Calculated properties

HSE06 predicts that the (11-20) face of Mg2Pb3S3Se2 (space group R-3m) (slab thickness = 6.0 Å) has an electron affinity χ of 4.08 eV.

HSE03 predicts that the (010) surface of V4W5 (space group C2/m) (6.5 Å film) has a density of states within about 0.2 eV of the Fermi energy of 0.901 states/eV per atom.

r2SCAN+SOC gives Pb substituting for Sb in PdSbF6 (space group Fm-3m) (1 in 4) a density of states within about 0.4 eV of the Fermi energy of 0.263 states/eV per atom.

r2SCAN gives TiTlSn (space group P21/m) a ρ of 8.423 g/cm^3, an average nearest-neighbor distance ⟨dNN⟩ of 2.914 Å and a mean nearest-neighbour (NN) distance of thallium for a coordination number of 12 of 3.559 Å.

vdW-DF-C09 predicts that a C-on-S substitution (C_S) (2-fold site) in stibnite (Sb2S3) (substitution level 1/24) (remark: doubtful) has a net spin magnetisation per cell of 0.250 μ_B and a highest spin moment of any atom of 0.203 μ_B.

PBEsol predicts that a Pb-on-In substitution (Pb_In) in Li2InAlSe4 (space group I-42m) (substitution level 1/4) has an energy of substitution of 1.10 eV.

r2SCAN+rVV10 gives a Fe-on-vanadium substitution (Fe_V) in wolframite-type InVO4 (space group P2/c) (substitution level 1/4) a net spin magnetisation per cell of 3 μ_B and a highest spin moment of any atom of 2.298 μ_B.

PBEsol predicts that SnSi15 (space group Pmm2) has a theoretical energy of the lowest unoccupied state relative to the highest occupied state of 0.174 eV.

r2SCAN gives Ga substituting for Sn in Au2Zn3Sn2 (space group P63/mmc) (1 in 12) a unit-cell edge length a of 4.479 Å, a lattice parameter c of 15.79 Å, a doped-site bond distance d_avg, averaged over the 7 nearest neighbours of 2.806 Å and a relative change in volume per atom of -1.087 %.

r2SCAN predicts that a neutral Pt-on-Sn antisite in Pt2GeSn (space group Pmmn) (32-atom cell) has a density of states within about 0.4 eV of the Fermi energy of 0.390 states/eV per atom.

optB88-vdW predicts that the (11-20) face of BaSrNCl (space group R3m) (slab thickness = 3.9 Å) has an electron affinity χ of 1.84 eV.

SG4 predicts that In substituting for Au in Nb3Au (space group Pm-3n) (1 in 8) has an energy of substitution of 0.44 eV.

r2SCAN gives a N-on-C substitution (N_C) (next to 3 Nb and 1 Si) in ZrNb2Si2C5 (space group P3m1) (substitution level 1/20) a unit-cell edge length a of 3.282 Å, a lattice parameter c of 13.92 Å, a doped-site bond distance d_avg, averaged over the 4 nearest neighbours of 2.023 Å and a relative change in volume per atom of -0.502 %.

SOGGA gives the (100) face of Ca2ZnNAs (space group P21/m) (slab thickness = 19.0 Å) (remark: doubtful: it includes the strain energy of another functional's geometry) a γ_surf of 0.81 J/m^2.

HISS predicts that the (110) face of NbFeIrAl (space group F-43m) (slab thickness = 4.3 Å) has a density of states within about 0.2 eV of the Fermi energy of 0.196 states/eV per atom, a spin polarization near the Fermi level of 0.79 % and a highest spin moment of any atom of 2.775 μ_B.

PET-OMat-S (machine-learned potential) predicts that Ti3Co2 (space group P4/mmm) has a volume per atom of 13.9 Å³/atom.

LDA gives an Al-on-In substitution (Al_In) (site 2 of 3) in Ag2In5 (space group I4/mmm) (substitution level 1/25) a density of states within about 0.4 eV of the Fermi energy of 0.396 states/eV per atom.

LDA predicts that Ca2MgPd2 (space group Immm) (remark: doubtful: it includes the strain energy of another functional's geometry) has an enthalpy of formation of -0.66 eV/atom.

HISS predicts that the (100) face of HgZn4S3Se2 (space group Imm2) (slab thickness = 3.9 Å) has a valence band maximum below the vacuum level of 6.65 eV.

SevenNet-l3i5+D3(BJ) (machine-learned potential) predicts that a neutral vacancy (V_P) (site 3 of 4) in P (space group Amm2) (24-site supercell, all Δμ = 0 relative to the elemental phases) (remark: doubtful: it relaxed to a cell whose proportions differ from the given one's by over 8%) has a ΔEf of 1.21 eV.

r2SCAN predicts that Nb10MoWSn4 (space group I-42m) has a density of states within about 0.4 eV of the Fermi energy of 0.932 states/eV per atom and an energy relative to the composition-weighted average of Nb5MoSn2 and Nb5WSn2 in their P-4m2 forms of -0.158 meV/atom.

OFR2 predicts that an Al-on-Sn substitution (Al_Sn) in HfTaSn2S8 (space group C2/m) (substitution level 1/4) has a density of states within about 0.4 eV of the Fermi energy of 0.355 states/eV per atom.

r2SCAN predicts that a neutral vacancy on the Y sublattice (V_Y) (14-fold site) in Y3RhZn2 (space group P4/mmm) (supercell of 24 atoms) has a density of states within about 0.4 eV of the Fermi energy of 0.632 states/eV per atom.

PBEsol gives Co5Al4Ge (space group P4/mmm) a unit-cell edge length a of 2.832 Å and a lattice parameter c of 14.16 Å.